HSE06-D3(BJ)//r²SCAN+rVV10 with a ωB97M-V cluster correction gives the etch step (*Si)(*SiH)2SiH + H2(g) → (*SiH)2SiH2 + *SiH (H2 breaking the Si-Si back bond) on Si(110), with one H on each top Si atom (1.25 nm² cell) (remark: not checked against measurements) a reactant adsorption energy (negative if bound) of -0.04 eV and a product energy relative to the separated reactants of 0.34 eV.
HSE06-D3(BJ)//r²SCAN+rVV10 gives the etch step (*O)3SiBr + HCl(g) → (*O)3SiCl + HBr(g) (HCl replacing Br) on hydroxylated α-cristobalite SiO2(101) (4.9 OH/nm², single silanols) (periodic slab with a lateral area of 1.63 nm²) (remark: not checked against measurements) a reactant adsorption energy (negative if bound) of -0.47 eV, a reaction energy ΔEr (free reactants → free products) of -0.01 eV, an energy of the adsorbed products relative to the separated reactants of -0.34 eV and a desorption energy of the gas-phase product of 0.33 eV.
HSE06-D3(BJ)//r²SCAN+rVV10 gives the reaction SiH3CH3(g) → SiH2CH3* + H* (dissociative adsorption) at the two atoms of one dimer (bare Si and bare Si) on clean Si0.5Ge0.5(001)-(2×1) strained to Si (−2.0%) (2.36 nm² slab cell) (remark: not checked against measurements; one random arrangement of the alloy) an adsorption energy before reaction (negative if bound) of -0.62 eV and a reaction energy from separated reactants to product of -2.37 eV.
HSE06-D3(BJ)//r²SCAN+rVV10 gives the reaction N-H* + HfCp(NMe2)3 → N-Hf(C5H5)(NMe2)2* + HNMe2 (first ligand exchange) on β-Si3N4(0001), surface coverage 6.0 NH2 nm⁻² and 6.0 NH nm⁻² (1.50 nm² slab cell) (remark: not checked against measurements) an adsorption energy before reaction (negative if bound) of -0.92 eV, a net reaction energy including product desorption, from separated reactants to separated products of -0.62 eV, a reaction energy ΔE, separated reactants → separated products, at the most favorable site found of -0.67 eV and a reaction energy ΔE, separated reactants → adsorbed products (before desorption) of -0.07 eV.